Computed values

| Crystal | System | Functional | Remark | Solute segregation energy to the lowest-energy site from a substitutional site in bulk Cu (negative if bound) [eV] |
|---|---|---|---|---|
| Ar-doped Σ3 (111)[1-10] symmetric tilt grain boundary of fcc Cu | A = 0.66 nm² per solute | DFT (r2SCAN) | this method missed its lab check | 0.05 |